Computed values

c-In₂O₃, pair made of Mg substituting for In and the O vacancy, charge +2, spin 1/2, on the In site with 6 O at a mean 2.19 Å, about C1 symmetry, nucleus: Mg with 5 O at 1.99 to 2.10 Å, part of the defect, 2.03 Å from the atom with the most spin by r²SCAN on HSE06 geometries (remark: the isotropic part lacks core polarization) -> ²⁵Mg isotropic hyperfine coupling constant 4.34 MHz, axial component b of the ²⁵Mg hyperfine tensor (A_∥ = A_iso + 2b) -0.13 MHz
the aqueous cleavage of the Si-N bond of SiF3-NH2 (a cluster model of silicon nitride) by HF with H3O⁺, 3 further explicit waters, etchant at 1 mol/L, its parts already together, associative path by r²SCAN-D4/SMD//B3LYP-D4 (remark: this method missed its lab check) -> G(product complex) − G(separated reactants) at 25 °C -99.9 kJ mol⁻¹
gaseous GaMe2(NEtMe), name: (ethylmethylamido)dimethylgallium by B2GP-PLYP-D3(BJ)//ωB97X-D3(BJ) -> vertical ionisation energy (VIE) 7.83 eV
InGaZnO₄ (amorphous, low density, 5.53 g/cm³), O atom (bonded to 1 In and 3 Zn; 3.07 Å from the defect) at an O vacancy holding two H (charge 0; as two H on metals; the missing O was bonded to 2 In and 1 Zn; nearest metals In at 2.0 Å, Zn at 2.1 Å, In at 2.1 Å, Zn at 3.6 Å and Zn at 3.6 Å) by r2SCAN meta-GGA (remark: such values missed their lab check; a learned potential made the glass; the sign means little, as η is near 1) -> NQCC C_Q for ¹⁷O -3.09 MHz, EFG asymmetry parameter η 0.91
noncrystalline SiO₂ with a surface Si-CH₃ concentration of 4.1 per nm², reaction C-H* + RuO4 → C-(RuO4·H)*, 1.45 nm² cell by HSE06-D3(BJ)//r²SCAN+rVV10 (remark: not checked against measurements; may include the release of crowding strain; one patch of a glass that a learned potential made; the slab may have a lower form) -> reaction energy from the separated reactants to the adsorbed products, with the surface annealed -1.90 eV
Si(111), with one Cl on each top Si atom, after replacing 0.9 Cl per nm² by F, removal of one surface atom as SiF(g), 1.15 nm² cell by r²SCAN+rVV10 (remark: not checked against measurements; an upper bound) -> E_removal (easiest site found, any ligands from the surface) 6.23 eV
hydrogen interstitial (H_i) in a-In-Ga-Zn-O with In:Ga:Zn = 4:2:3, charge -1, with H bonded to In at 1.82 Å, In at 2.03 Å, Ga at 2.15 Å, and 2.24 Å from the nearest O by r2SCAN meta-GGA (remark: a learned potential made the glass; this method's wavenumbers just missed their lab check) -> top harmonic frequency among the H vibrations 1541 cm-1, Q_B(H) -0.47 e
the gas-phase insertion Ru(CH3)Cp(CO)2 + SiH2 → Ru(SiH2CH3)Cp(CO)2 by ωB97X-D3(BJ) -> Ru–C distance in the product (broken bond) 3.63 Å, Ru–C Mayer bond order in the product (broken bond) 0.00, newly formed Ru–Si bond distance in the product 2.36 Å, Ru-Si Mayer BO (bond formed, product) 0.87, newly formed Si–C bond distance in the product 1.88 Å, Si-C Mayer BO (bond formed, product) 1.10
the aqueous cleavage of the Si-Ge bond of Si(GeH3)(OH)2-GeH3 (a cluster model of SiGe) by F⁻ with NH4⁺, 3 further explicit waters, etchant at 1 mol/L, its parts already together, associative path by r²SCAN-D4/SMD//B3LYP-D4 (remark: this method missed its lab check; ωB97M-V's barriers for Ge and SiGe are far above those from measured etch rates) -> Gibbs free energy of activation ΔG‡ at 25 °C for the greatest climb from the reactants or any previously reached minimum 32.9 kJ mol⁻¹, log10 of the Eyring rate constant per bond (s⁻¹) at 25 °C and 1 M preassociated etchant 7.0
O(2×2)/Ru(0001) surface with hcp-site O at 1/4 ML coverage, surface Ru atom (bonded to H and 9 Ru; 1.2 Å below the adsorbate-free surface's top heavy atom; one of 2 alike) beside intact adsorbed SiMe3(NHSiMe3), coverage 0.99 per nm² by r²SCAN ΔSCF on r²SCAN+rVV10 geometries (remark: its lab check passed, but had no case like this) -> Ru 3d5/2 core-level binding energy relative to E_F (calibrated against one experimental peak) 279.57 eV, Ru 3d5/2 relative binding energy (substrate line set to zero) -0.42 eV, initial-state contribution to the substrate-referenced ruthenium 3d5/2 binding-energy shift -0.39 eV, final-state contribution to the Ru 3d5/2 core-level shift relative to the substrate peak -0.03 eV
amorphous indium gallium zinc oxide with an atomic ratio of In:Ga:Zn = 3:1:2, In atom (bonded to 6 O; 3.27 Å from the defect) at interstitial H (charge -1; as H on metal; nearest metals Zn at 1.7 Å, In at 1.9 Å, Ga at 2.4 Å, Zn at 3.2 Å and In at 3.3 Å) by r2SCAN meta-GGA (remark: such values missed their lab check, which had only other elements; a learned potential made the glass; usually not the lowest form at this charge) -> quadrupole coupling constant C_Q of ¹¹⁵In -286 MHz, EFG asymmetry parameter η 0.18
the gas-phase reaction SiH2(NHtBu)2 → SiH2(NH2)(NHtBu) + Me2C=CH2 by transition-state theory on CCSD(T)//PBE0-D3(BJ) (remark: not checked against measurements) -> common logarithm of the unimolecular rate coefficient in the high-pressure limit (s⁻¹), 200 °C -20.7, common logarithm of the unimolecular rate coefficient in the high-pressure limit (s⁻¹), 300 °C -14.8, common logarithm of the unimolecular rate coefficient in the high-pressure limit (s⁻¹), 400 °C -10.6
interstitially dissolved C in the subsurface region of CoSi(100) terminated by Co and Si, 1.3 C atoms/nm², most stable site up to 2.15 Å deep by RPBE on rescaled rev-vdW-DF2 geometries (remark: the same calculation in rev-vdW-DF2 missed its lab check on pure metals) -> relative energy vs. surface C 0.72 eV
dissociation of adsorbed CH₃O into adsorbed CH₃ and O on Rh(211) by r²SCAN+rVV10//rev-vdW-DF2 (remark: not checked against measurements; the slab's lower magnetic state isn't used) -> ΔE of reaction with adsorbates at infinite separation -0.32 eV
HF₂⁻-mediated Si–O bond scission in the SiO₂ model cluster Si(OH)₃-OSi(OH)₃ in water, 2 further explicit waters, etchant at 1 mol/L, associative path by PBE0-D3(BJ)/SMD//B3LYP-D4 (remark: this method missed its lab check) -> Gibbs free energy of activation ΔG‡ at 25 °C for the greatest climb from the reactants or any previously reached minimum 50.5 kJ mol⁻¹, log10 of the per-bond transition state theory rate in s⁻¹ at 25 °C in 1 M etchant 3.9
Sn impurity at the Sigma 3 (112) symmetric tilt boundary about [11̄0] in bcc Mo, one solute atom per 0.73 nm² by DFT (PBEsol) (remark: the same calculation in r2SCAN missed its lab check) -> ΔE_seg for the most stable segregation site, bulk Mo substitutional reference (negative = attractive) -0.24 eV
Al2 Cu1 (space group I4/mcm), interstitial B atom, under 1 bar each of B2H6 and H2, if no compound forms by r²SCAN+rVV10 on rescaled r²SCAN geometries (remark: not checked against measurements; beyond the dilute limit, so only a formal value) -> log10 of the boron solubility (atoms per host atom) at 400 °C -1.6, log10 of the boron solubility (atoms per host atom) at 800 °C 1.1
F/m-HfO₂(001), hydroxylated, 7.6 bridging OH nm⁻², coverage 0.95 per nm² by RPBE-D3//r²SCAN+rVV10 (remark: not checked against measurements; a bond of the surface opens) -> ΔE_ads (negative means binding) -2.51 eV, binding energy relative to ½ F₂ (negative = more stable than ½ F₂) -1.53 eV
breaking of the Si-C bond in a cluster model of SiC or SiCO, Si(OH)F₂-CH₂SiH₃, by H2O in the aqueous phase, 3 further explicit waters, in pure water, associative path by DLPNO-CCSD(T)/CBS//B3LYP-D4 plus ωB97M-V/SMD solvation (remark: this method missed its lab check) -> free energy of the pre-reaction complex with respect to the isolated reactants at 25 °C 15.3 kJ mol⁻¹, free energy of the adduct intermediate relative to the isolated reactants at 25 °C 38.6 kJ mol⁻¹, Gibbs free energy change from the separate reactants to transition state 2 (Si–C bond rupture with 2 H transfers) at 25 °C 174.1 kJ mol⁻¹, G(product complex) − G(separated reactants) at 25 °C -64.3 kJ mol⁻¹
gas-phase reaction Ta(vinyl)F4 → TaF4 + vinyl by a collision-limit estimate on PBE0-D3(BJ) (remark: not checked against measurements) -> upper-limit estimate of log10(k_∞ / s⁻¹) at T = 200 °C -15.9, upper-limit estimate of log10(k_∞ / s⁻¹) at T = 300 °C -9.8, upper-limit estimate of log10(k_∞ / s⁻¹) at T = 400 °C -5.5
beta-Si₃N₄, pair made of C substituting for Si and an interstitial H atom, charge -3, atom: C with 1 H at 1.07 Å, 2 N at 1.51 to 1.53 Å and 1 Si at 2.00 Å, part of the defect by HSE06 ΔSCF on r²SCAN geometries (remark: such values missed their lab check) -> C 1s core-level binding energy shift relative to substitutional C on the Si site in charge state 0 -6.49 eV
Ni1 Si1 (space group Pnma), native Ni interstitial by RPBE + dilute-defect thermodynamics (remark: not checked against measurements) -> low-temperature effective formation energy at exact stoichiometry 1.26 eV
TiSi2 (space group Cmcm), antisite disorder, long-range order parameter 0.50, where 1 is ordered and 0 random, atoms at rest, averaged over directions by LDA + Kubo-Greenwood on PBEsol geometries (remark: not checked against measurements; the lattice partly rebuilt itself on relaxing; a cell changed shape, which a film might not allow) -> residual resistivity ρ_0 153 μΩ cm
gas-phase dissociative ionization e⁻ + Zr(OMe)4(NH3) → Zr(OMe)4⁺ + NH3 + 2 e⁻ by PBE0-D3(BJ)//ωB97X-D3(BJ) (remark: not checked against measurements) -> E_th (thermochemical, 0 K) 9.32 eV